the product complex for the gas-phase ligand-exchange reaction TaBr5 + Zn(C2H5)2 → Ta(C2H5)Br4 + Zn(C2H5)Br (multiplicity: singlet) was studied in PBE0-D3(BJ)//ωB97X-D3(BJ) (remark: not checked against measurements), where its enthalpy minus the summed enthalpies of the isolated reactants, all at 298 K equals -115.1 kJ mol⁻¹. Within ωB97M-V//ωB97X-D3(BJ), the gas-phase reaction Zn(C2H5)2 + HI → Zn(C2H5)I + C2H6 (remark: this method missed its lab check on activation energies) is found to have an enthalpy of the singlet transition state relative to the separated reactants at 298 K of 21.7 kJ mol⁻¹. a single gas-phase pair of neutral Br and Ru atoms (lowest electronic state found, unrestricted calculation) was studied in scalar-relativistic ωB97M-V (remark: unlike r2SCAN's), where its Nα − Nβ at R = 1 Å equals 1 and its Nα − Nβ at R = 1.5 Å equals 1. Within PBEsol on rescaled r²SCAN geometries, an unsupported Ø 0.58 nm nanowire with [110] axial orientation, made of MoSi2 (I4/mmm, #139) (9 atoms per unit cell, composition Mo3Si6, T = 300 K, transport along the wire axis) (remark: not checked against measurements; partly reconstructed from the ideal cut) is found to have a ballistic Landauer conductance at μ − EF = -0.2 eV of 2.14 G₀, a ballistic Landauer conductance at μ − EF = -0.1 eV of 0.857 G₀, a ballistic Landauer conductance at μ − EF = +0.1 eV of 0.880 G₀ and a ballistic Landauer conductance at μ − EF = +0.2 eV of 1.85 G₀. Within ωB97X-D3(BJ), gaseous Mo(NCMe)⁻ (sextet, anion of: (acetonitrile)molybdenum) (remark: a ground state's spin is unsure) is found to have a vibrational zero-point energy of 1.239 eV, a smallest harmonic wavenumber of 111 cm^-1 and a largest harmonic wavenumber of 3105 cm^-1. A Cl atom (in Cl4Mo; bonded to Mo, and to 2 Ru of the surface; one of 2 alike) of the adsorbed product of the step MoCl5 → MoCl4* + Cl* on bare Ru(0001) (coverage 0.99 per nm²) was studied in r²SCAN on r²SCAN+rVV10 geometries (remark: the product may have lower forms), where its ground-state Bader charge of Cl equals -0.54 e, its atoms-in-molecules (AIM) charge on Cl with the core vacancy present and its charge counted equals -0.04 e and its adsorbate's uptake of Bader electrons in response to core ionisation (overstates the charge transfer) equals 0.68. A Si_i center in CuAu-ordered AlGaAs2 (chemically ordered alloy) was studied in DD-RSH-CAM (remark: a further charge may be stable; a lower state may be missing; this method missed its lab check), where its lowest stable charge state equals 0.00 e. Within ωB97M-V//ωB97X-D3(BJ), the gas-phase dissociation In(MeCp)Me2 → In(MeCp)Me + CH3 (remark: not checked against measurements) is found to have a BDE at 0 K of 2.54 eV. Si–Ge bond cleavage in SiH3-GeH3 (a cluster model of SiGe) by F⁻ in aqueous solution (with 3 extra explicit water molecules and 1 M etchant, via an associative route) was studied in ωB97M-V/C-PCM//B3LYP-D4 (remark: this method missed its lab check), where its product-complex free energy at 25 °C, referenced to the free reactants equals -26.9 kJ mol⁻¹. gaseous TiF⁺ (triplet, cation of: titanium monofluoride) was studied in ωB97M-V//ωB97X-D3(BJ) (remark: the singlet is spin-contaminated, so the true gap is probably about twice this), where its Eel(S = 0) − Eel(S = 1) equals 0.43 eV. an O vacancy near the interface of SiO2 on both polar faces of 4H-SiC (interface 2, 4H-SiC (000-1) (C face)/amorphous SiO2, d = 2.5 Å into the SiO2, site bonded to 2 Si atoms) was studied in r2SCAN (remark: one site in one model; the same calculation in HSE06 missed its lab check), where its effective Hubbard correlation energy U of the defect at charge +1 equals -0.77 eV, its effective Hubbard correlation energy U of the defect at charge 0 equals 3.64 eV and its effective Hubbard correlation energy U of the defect at charge -1 equals 0.45 eV. Within r²SCAN on r²SCAN+rVV10 geometries, a C atom (in CH3; bonded to 3 H, and to Si of the surface) of reacted AlMe2Cl (split into CH3AlCl (on Ni and Si) and CH3 (on Si)) on pristine (010) facet of Pnma NiSi (smallest lattice constant b) (adsorbed at an areal density of 0.89/nm²) (remark: the thin slab distorts; the surface is metastable, as it has a lower form; other products may be lower) is found to have a ground-state Bader charge of C of -0.69 e, an atoms-in-molecules (AIM) charge on C with the core vacancy present and its charge counted of -1.41 e and an adsorbate's uptake of Bader electrons in response to core ionisation (overstates the charge transfer) of 0.40. the first intermediate species in the splitting of the Si–N linkage of Si(NH2)3–NHBH2 (a molecular cluster model of SiBN) by HF attack in water (3 further explicit waters, etchant at 1 mol/L, associative path; at this point: adduct) was studied in B3LYP-D4/C-PCM, where its Si(central)–N(leaving) bond length equals 1.775 Å, its Si–F bond distance (new bond) equals 1.721 Å and its entering group–reaction centre–leaving group bond angle equals 90 deg. one Mg atom replacing one Al atom 2.3 Å under the Al-terminated (001) face of theta-phase CuAl2 was studied in RPBE on rescaled rev-vdW-DF2 geometries (remark: the same calculation in rev-vdW-DF2 missed its lab check on pure metals), where its substitution energy of Mg for Al relative to bulk Mg and bulk Al equals 0.20 eV and its solute segregation energy (zero at the corresponding site 4.7 Å deep, negative where this site is more stable) equals 0.15 eV. C3H6O3(aq) ⇌ H⁺(aq) + C3H5O3⁻(aq) (ligand, in any protonation state: L-lactate) was studied in PBE0-D3(BJ)/SMD//B3LYP-D4 with no outer waters and a literature proton hydration energy (remark: the same calculation in ωB97M-V/SMD missed its lab check; the method's mean absolute error on like measurements is 3.8 log units), where its −log Ka at 25 °C equals 6.1. A Fe_Ti center in anatase TiO2 (I4_1/amd, #141) (charge 0, spin 2, about D2d symmetry, nucleus: Ti with 6 O at 1.89 to 2.01 Å, 3.78 Å from the atom with the most spin, mean of 4 alike) was studied in DD-PBE0 on HSE06 geometries, where its spin density integrated over the atom's Voronoi cell equals 0.017 electrons. the gas-phase ion-pair formation e⁻ + AlH3(thf) → AlH2(thf)⁺ + H⁻ + e⁻ (thf: tetrahydrofuran) was studied in CCSD(T)//ωB97X-D3(BJ) (remark: not checked against measurements), where its thermodynamic threshold (T = 0 K) equals 7.99 eV. The reaction O-H* + BuCN → O-(BuCN·H)* (BuCN = pentanenitrile) on a-SiO2 (4.1 OH/nm²) (in-plane cell area 1.45 nm², pressure of the gas 10 Pa) was studied in transition-state theory on r²SCAN+rVV10 (remark: this method missed its lab check on sticking probabilities; a lower path may exist; one patch of a glass that a learned potential made; the slab has a lower form), where its Arrhenius activation energy referenced to the adsorbed state at 250 °C equals 1.63 eV, its log10(A / s⁻¹) for the reaction from the adsorbed state at 250 °C equals 12.8, its log10[k(250 °C)/s⁻¹] for the adsorbed precursor state reacting equals -3.0, its log10 of the reverse rate constant in s⁻¹ at 250 °C equals 5.0 and its log10 of the forward rate per site in s⁻¹ at 250 °C, ignoring the reverse reaction equals -5.8. Within harmonic transition-state theory on rev-vdW-DF2, the reaction cyclo[CH2CH2CH2CH2CH]* → cyclo[CH2CH2CH2CHCH]* + H* on Si-terminated ZrSi2(021) (axes c < a < b) (remark: this method missed its lab check on barriers) is found to have a decadic logarithm of the forward rate coefficient in s⁻¹ at 200 °C of -0.8, a decadic logarithm of the forward rate coefficient in s⁻¹ at 300 °C of 1.5, a decadic logarithm of the forward rate coefficient in s⁻¹ at 400 °C of 3.1 and a log₁₀(k_−1/s⁻¹), reverse step, per site with θ = 1 for each reacting adsorbate, T = 300 °C of 2.0. Within B2GP-PLYP-D3(BJ)//ωB97X-D3(BJ), the gas-phase dissociative ionization e⁻ + GaCl3(NCMe) → GaCl2(NCMe) + Cl⁺ + 2 e⁻ (NCMe: acetonitrile) (remark: not checked against measurements) is found to have a thermodynamic threshold (T = 0 K) of 17.33 eV. Within PBEsol (partly with r²SCAN force constants) + T-matrix and Boltzmann transport, Zr on Al's site in α-Al2O3 (R-3c) (charge +1, no free-carrier scattering, 1e20 defects/cm³) (remark: the same calculation in r2SCAN missed its lab check on dopants that give free carriers; the defect's scattering is probably a little low) is found to have a lattice thermal conductivity perpendicular to the c axis at room temperature of 26.9 W/mK and a c-axis lattice thermal conductivity κL at room temperature of 26.5 W/mK. D022 Al3Ti(112) with 16.4 O atoms per nm², deposited at random and annealed (configurational average (2 samples), supercell area A = 110 Å²) was studied in r2SCAN (remark: not checked against measurements), where its fraction of reflected electrons with conserved in-plane wavevector equals 0.59 and its fraction of electrons reflected into a different band equals 0.33. Within LAK on r²SCAN geometries, an In atom (bonded to 5 O; 2.90 Å from the defect) at interstitial H (charge +1; as a hydroxyl; nearest metals In at 2.7 Å, In at 2.7 Å, In at 2.7 Å, In at 2.8 Å and In at 2.9 Å) in amorphous In2O3 (remark: such values missed their lab check, which had only other elements; a learned potential made the glass) is found to have a nuclear quadrupole interaction constant C_Q(¹¹⁵In) of -87 MHz. an O vacancy holding two H in amorphous Ga-Zn oxide (Ga:Zn = 1:5) was studied in r2SCAN (remark: a learned potential made the glass; not checked against measurements; the RPA puts such levels lower in energy), where its standard deviation over sites of the Fermi level at which charge states +2 and 0 have equal formation energy equals 0.33 eV and its SD of the (+2/0) CTL over sites, with any downhill hop taken in both charge states equals 0.33 eV. adsorbed SiFI on Si–Ti-terminated C54-TiSi2(131) (lattice constants ordered a < b < c) was studied in r²SCAN+rVV10//rev-vdW-DF2 (remark: the same calculation in rev-vdW-DF2 missed its lab check; some starts fell apart, so it may be short-lived), where its formation energy w.r.t. HF(g) + SiH4(g) + HI(g) + H2(g) equals -3.99 eV. Within ωB97M-V/SMD//B3LYP-D4, the aqueous cleavage of the Al-O bond of [Al(OH)3-OSi(OH)3]⁻ (a cluster model of a silicate of Al) by acid hydrolysis with H3O⁺ (3 additional explicit water molecules, 1 M etchant, hydrolysis) (remark: this method missed its lab check; includes the metal's uptake of water; the metal may hold too few waters; forms with a further bridge, which can be much lower, were left out) is found to have an electronic complexation energy (reactant complex minus separated reactants) of -102.9 kJ mol⁻¹, an electronic energy of the Al–O bond-breaking TS with respect to the isolated reactants of -58.2 kJ mol⁻¹ and an E_elec(PC) rel. to isolated reactants of -79.3 kJ mol⁻¹. The reaction Zn* + Cl* + CH3OH(g) → Zn(OCH3)* + HCl(g) at a top Zn atom (originally bonded to 4 Cl) on (100) face of ZnCl2 in the δ phase (in-plane supercell area: 1.82 nm2) was studied in RPBE//r²SCAN+rVV10 (remark: not checked against measurements), where its reaction energy ΔE for taking up the ligand equals 0.75 eV. the aqueous conversion of [Ge(C6H6O7)(OH)2(H2O)2] (octahedral, singlet, ligand bound by 1 alcohol O and 1 carboxyl O, protonated at carboxyl O ×2) to [Ge(C6H7O7)(OH)3] (trigonal bipyramidal, singlet, ligand bound by 1 alcohol O and 1 carboxyl O, protonated at carboxyl O ×3) (balanced by liquid water; ligand, in any protonation state: citrate) was studied in ωB97M-V/SMD//B3LYP-D4 with 12 explicit outer waters and a learned potential's vibrations (remark: not checked against measurements; unsure by about 10 kJ/mol), where its ΔG⦵ at 25 °C equals 8.0 kJ mol⁻¹. Within PBEsol + a Boltzmann size-effect model, InAuLi2 (F-43m, #216) (orientation-averaged, single crystal, diffuse surface scattering (p = 0)) (remark: not checked against measurements; its bulk resistivity comes from a calculation that missed its lab check) is found to have a line resistivity at 295 K (5 nm CD, aspect ratio 1) of 27.3 μΩ cm, a line resistivity at 295 K (10 nm CD, aspect ratio 1) of 17.9 μΩ cm, a line resistivity at 295 K (20 nm CD, aspect ratio 1) of 13.1 μΩ cm and a line resistivity at 295 K (50 nm CD, aspect ratio 1) of 10.3 μΩ cm. CdPt (P4/mmm, #123) ((111)-oriented single crystal, current in the (111) plane at 90° to [1-10], completely diffuse boundary scattering at the surfaces) was studied in r²SCAN + a Boltzmann size-effect model (remark: not checked against measurements; its bulk resistivity comes from a calculation that missed its lab check), where its resistivity at 295 K for a film thickness of 5 nm equals 10.5 μΩ cm, its resistivity at 295 K for a film thickness of 10 nm equals 7.15 μΩ cm and its resistivity at 295 K for a film thickness of 20 nm equals 5.25 μΩ cm. Within HSE06, fluorine incorporated in place of oxygen in an amorphous In-Zn-O network (In-to-Zn ratio of 1 to 5) (O site originally coordinated by three Zn at 1.90, 1.91 and 1.92 Å and one In at 2.30 Å) (remark: a learned potential made the glass; not checked against measurements; one site in one model; may include the glass's own relaxation; the ion has left its site, so it's more like an interstitial near a neutral vacancy) is found to have a (+/−) charge transition level below the CBM of -0.49 eV. Within r²SCAN+rVV10, Pca2₁ ZrO2 with 6.25% Ti on the cation sites ((001) film, +3% biaxial strain, one Zr30Ti2O64 SQS) is found to have an average Born effective charge of Ti of 5.32 e, an average Born effective charge of Zr of 5.40 e and an average Born effective charge of O of -2.70 e.